Computed values

[r2SCAN meta-GGA] rhombohedral Ni₂IrPt₂ (space group R-3m): first-neighbor distance r(Ni–Ir) = 2.58 Å, first-neighbor distance r(Ni–Pt) = 2.63 Å
[r2SCAN meta-GGA] trigonal CaAg₅SbO₆ (space group P-31c): first-neighbor distance r(Sb–O) = 2.00 Å, first-neighbor distance r(Ag–O) = 2.10 Å, first-neighbor distance r(Ca–O) = 2.34 Å
[r2SCAN meta-GGA] cubic Zr₃Ni₆Si₂ (space group Im-3m): first-neighbor distance r(Ni–Si) = 2.34 Å, first-neighbor distance r(Zr–Ni) = 2.69 Å
[r2SCAN meta-GGA] rhombohedral MgAg₄Sb₂ (space group R-3m): first-neighbor distance r(Ag–Sb) = 2.86 Å, NN Ag–Ag separation = 2.87 Å, first-neighbor distance r(Mg–Sb) = 3.10 Å
[r2SCAN meta-GGA] tetragonal Pd₂Cu₅Au (space group I4/mmm): first-neighbor distance r(Cu–Au) = 2.62 Å, NN Cu–Cu separation = 2.62 Å, first-neighbor distance r(Pd–Cu) = 2.62 Å
[r2SCAN meta-GGA] tetragonal LiSc₂Mg₅ (space group I4/mmm): first-neighbor distance r(Li–Mg) = 3.08 Å, NN Mg–Mg separation = 3.08 Å, first-neighbor distance r(Sc–Mg) = 3.18 Å
[r2SCAN meta-GGA] rhombohedral CaY₃Rh₈ (space group R3m): NN Rh–Rh separation = 2.64 Å, first-neighbor distance r(Y–Rh) = 3.07 Å, first-neighbor distance r(Ca–Rh) = 3.11 Å
[r2SCAN meta-GGA] cubic NdCu₆O₈Cl (space group Fm-3m): first-neighbor distance r(Cu–O) = 1.92 Å, first-neighbor distance r(Nd–O) = 2.37 Å, first-neighbor distance r(Cu–Cl) = 3.28 Å